BaLaZn2Si2 (space group C2/m) was studied in SOGGA, where its average volume per atom equals 23.5 Å^3/atom.
Within LDA, Cs2NaLi3F6 (space group C2) (remark: doubtful) is found to have a reciprocal of the direction-averaged inverse hole effective mass of 1.695 m_0.
ordered FeSn0.5Si1.5 (space group I4mm) was studied in GGA-PBEsol, where its average volume per atom equals 13.7 Å^3/atom.
CaZnSn (space group P63/mmc) (at the lattice parameters of BaZnSn) was studied in HSE, where its electronic density of states near the Fermi level (within about 0.2 eV) equals 0.253 states/eV per atom.